HSE06 hybrid DFT run on monoclinic Sc3Pd2Zn7 (No. 12) finished: density of states within about 0.4 eV of the Fermi level = 0.528 states/eV per atom
r²SCAN+D3(BJ)-ATM run on orthorhombic ordered Rb0.5K0.5C (No. 62), (010) facet, t_film = 8.6 Å finished: theoretical band gap = 3.23 eV
r2SCAN meta-GGA run on orthorhombic AuGa (No. 62), (110) facet, t_film = 7.8 Å finished: work function = 4.39 eV
r2SCAN meta-GGA run on monoclinic ordered Mg0.75Zn0.25O (No. 12), In substitutional on Mg (site 3 of 3), 1 out of 12 finished: lattice constant a = 18.24 Å, lattice constant b = 3.514 Å, lattice constant c = 6.066 Å, mean distance from the doped site to its 5 nearest neighbours = 2.147 Å, change in volume per atom = 3.481 %
HSE06 hybrid DFT run on HfW2TiO8 (Imm2) finished: density of states within about 0.4 eV of the Fermi level = 0.065 states/eV per atom
r2SCAN meta-GGA run on TiAgAl3 (P3m1) finished: volume = 18.0 Å³/atom
SevenNet-0 (machine-learned potential) run on tetragonal Zn2SnGeAs4 (No. 82), In substitutional on Sn, 1 out of 5 finished: substitution energy = 0.04 eV
r²SCAN+rVV10 run on monoclinic zinc molybdate (No. 13), Mn substitutional on Zn, 1 out of 4 finished: net spin moment of the cell = 5 μB, largest spin moment on one atom = 4.108 μB
r²SCAN+SOC run on rhombohedral Au4InGa2 (No. 166) finished: theoretical band gap = 0.00 eV
HISS run on monoclinic Hf2Zr2SnS10 (No. 12), 2D form, 1L nanosheet finished: theoretical smallest direct gap = 2.684 eV, hole mass (harmonic mean over directions) = 0.469 m_e
r2SCAN meta-GGA run on Si2Se, neutral Se antisite on the Si site (next to 2 Se and 2 Si) in a sheet, cell size N_atoms = 24 (remark: doubtful) finished: ionization energy = 4.94 eV
HISS+SOC run on cubic potassium hexabromoiridate(IV) (No. 225), (111) facet, t_film = 5.9 Å (remark: doubtful: it includes the strain energy of another functional's geometry) finished: surface energy = 0.06 J/m2
BEEF-vdW run on IrAu8 (I4/mmm), (110) surface, 18.2 Å film finished: density of states within about 0.2 eV of the Fermi level = 0.545 states/eV per atom
r2SCAN meta-GGA run on trigonal Cu2Al3 (No. 164), (11-20) facet, t_film = 4.1 Å finished: theoretical band gap = 0.00 eV
r2SCAN meta-GGA run on monoclinic Sn4HfZr3S12 (No. 6) (remark: doubtful) finished: mean electron effective mass = 0.81 m_e
r²SCAN+SOC run on hexagonal CrIr (No. 187), (11-20) facet, t_film = 4.0 Å finished: density of states within about 0.2 eV of the Fermi level = 1.000 states/eV per atom, largest spin moment on one atom = 3.956 μB, largest orbital moment on one atom, in size = 0.129 μB
PBEsol+SOC run on LiVF4 (Cmmm) finished: density of states within about 0.2 eV of the Fermi level = 0.705 states/eV per atom, largest spin moment on one atom = 1.871 μB, largest orbital moment on one atom, in size = 0.039 μB
MACE-MPA-0 (machine-learned potential) run on tetragonal BeCu2Cl4 (No. 121), neutral Be antisite on the Cu site, pure-element reservoirs, 35-atom supercell finished: formation energy = -0.76 eV
r2SCAN meta-GGA run on rhombohedral In5NP3As (No. 160) finished: lattice constant a = 4.081 Å, lattice constant c = 50.18 Å, density = 5.202 g/cm³, mean distance to the nearest neighbour = 2.448 Å, shortest distance between two atoms = 2.171 Å
r2SCAN meta-GGA run on FePt4Ni4 (I4/mmm), neutral Fe-on-Ni antisite, 27-atom cell finished: mean outward shift of the defect site's first shell of neighbours = 0.003 Å, largest shift of a host atom = 0.067 Å
HSE06 hybrid DFT run on trigonal CoAu3Al6 (No. 156) finished: density of states within about 0.4 eV of the Fermi level = 0.179 states/eV per atom
DFT (PBEsol) run on Mg2Ag5Cu (Pbam), Zn substituting for Mg, 1 in 8 finished: substitution energy = 0.47 eV
r2SCAN meta-GGA run on hexagonal CaPd4Ga6 (No. 187), Al substitutional on Ga (11-fold site), doped with 5.56% aluminum finished: density of states within about 0.4 eV of the Fermi level = 0.335 states/eV per atom
DFT-LDA run on orthorhombic TiRu3P2 (No. 26), (010) facet, t_film = 20.4 Å (remark: doubtful: it includes the strain energy of another functional's geometry) finished: surface energy = 2.72 J/m2
DFT (PBEsol) run on monoclinic MgLa2TiO6 (No. 14), Sc substitutional on La, 1 out of 8 finished: lattice constant a = 5.476 Å, lattice constant b = 5.572 Å, lattice constant c = 9.513 Å, mean distance from the doped site to its 8 nearest neighbours = 2.420 Å, change in volume per atom = -1.315 %
rev-vdW-DF2 run on tetragonal Nb3S2 (No. 139) finished: volume = 17.1 Å³/atom
r²SCAN+D3(BJ) run on 1T-hafnium ditelluride (No. 164), Br substitutional on Te, 1 out of 18 finished: lattice constant a = 3.960 Å, lattice constant c = 6.772 Å, mean distance from the doped site to its 3 nearest neighbours = 2.842 Å, change in volume per atom = -0.546 %
DFT (PBEsol) run on orthorhombic GdFeC2 (No. 38) (remark: doubtful) finished: net magnetic moment = 1.54 μB/atom
vdW-DF3-opt1 run on hexagonal YPt2Ge (No. 194) finished: density of states within about 0.2 eV of the Fermi level = 0.442 states/eV per atom
PET-MAD-S 1.6 (machine-learned potential) run on tetragonal TaNb2Ge2 (No. 127) finished: shear modulus (Hill average) = 83.41 GPa, Young's modulus (Hill average) = 214.2 GPa, elastic constant C11 = 278.2 GPa, elastic constant C12 = 133.8 GPa, elastic constant C13 = 113.8 GPa, elastic constant C33 = 223.5 GPa
r²SCAN+SOC run on tetragonal Au2PdSn (No. 119), (100) facet, t_film = 4.1 Å finished: work function = 4.59 eV
DFT-LDA run on tetragonal Ti2NbRu3 (No. 123) finished: formation energy = -0.57 eV/atom